Simulation summary

Compound  Space group  Theory  Result
Pt2CoAl  P4/mmm  optB86b-vdW  density of states within about 0.2 eV of the Fermi level 1.093 states/eV per atom; mean Fermi velocity 2.255 10⁵ m/s; spin polarisation near the Fermi level -64.06 %; largest spin moment on one atom 1.503 μB
Sc2CF2  P-3m1  HISS+SOC  calculated smallest direct gap 2.865 eV